Calculated properties

formula; functional; remark; dissociation energy at 0 K [eV]
breakup of the free negative ion SiH₂I⁻ into SiH₂⁻ and I fragments; ωB97M-V//ωB97X-D3(BJ); not checked against measurements; 3.38